Computed values

(100) Mg2InBi surface (Pmmn, no. 59), 10.6 Å thick layer | vdW-DF3-opt1 (remark: doubtful: the cells may differ in a second way, such as a distortion that only some of them made, so their differences needn't come from the stated change) | density of states within about 0.2 eV of the Fermi energy: 0.428 states/eV per atom